compound, symmetry, case, functional, result
PbF2, Fm-3m, +3% biaxial strain in the (111) plane, DFT-PBEsol, "energy relative to the unstrained cell 8.638 meV/atom; mean in-plane stress, positive in tension 2.696 GPa"
BO2N, -, "2D sheet, -1% in-plane uniaxial strain perpendicular to the shortest lattice vector", SevenNet-0 (machine-learned potential), "energy relative to the unstrained cell 0.596 meV/atom; uniaxial stress, positive in tension -1.067 N/m"
orthorhombic PTaO4, "Cmmm, orthorhombic", under uniaxial strain of +3% in the [010] direction, PET-OMAD-S (machine-learned potential), "energy relative to the unstrained cell 16.77 meV/atom; uniaxial stress, positive in tension 18.27 GPa"
TlI, -, "2D sheet, +1.5% in-plane biaxial strain", DFT-PBE, "energy relative to the unstrained cell 2.282 meV/atom; mean in-plane stress, positive in tension 0.361 N/m"
TaWCo6, P-6m2, -1% biaxial strain in the (10-10) plane, MACE-MPA-0 (machine-learned potential), "energy relative to the unstrained cell 3.397 meV/atom; mean in-plane stress, positive in tension -4.640 GPa"
wurtzite AlN, "P63mc, hexagonal", sheared by +1.5% between the [0001] and [1-100] axes, DFT-PBEsol, energy relative to the unstrained cell 0.817 meV/atom; shear stress 1.673 GPa
trigonal ordered Zr0.5Ti0.5S2, "P-3m1, trigonal", "biaxial ε∥ = +1%, (0001) plane", SevenNet-0+D3(BJ) (machine-learned potential), "energy relative to the unstrained cell 1.838 meV/atom; mean in-plane stress, positive in tension 1.469 GPa"
monoclinic MgZn2O3, "C2/m, monoclinic", "biaxial ε∥ = +1.5%, (001) plane", DFT-PBEsol, "energy relative to the unstrained cell 4.281 meV/atom; mean in-plane stress, positive in tension 4.914 GPa"
monoclinic ordered LiCl0.75Br0.25, "C2/m, monoclinic", "biaxial ε∥ = +1.2%, (010) plane", DFT-PBE, "energy relative to the unstrained cell 1.141 meV/atom; mean in-plane stress, positive in tension 0.798 GPa"
orthorhombic TaMo3As4, "Cmc21, orthorhombic", sheared by +6.75% between the [001] and [010] axes, PET-MAD-S 1.6 (machine-learned potential), energy relative to the unstrained cell 26.54 meV/atom; shear stress 7.690 GPa
cubic Pd, "Fm-3m, cubic", "uniaxially strained by +1% along [111], zero transverse strain", PET-OMAD-S (machine-learned potential), "energy relative to the unstrained cell 1.356 meV/atom; uniaxial stress, positive in tension 2.860 GPa"
tetragonal LiBe2SiGe, "P4/nmm, tetragonal", "biaxial ε∥ = -1%, (001) plane", MACE-MPA-0 (machine-learned potential), "energy relative to the unstrained cell 1.048 meV/atom; mean in-plane stress, positive in tension -1.192 GPa"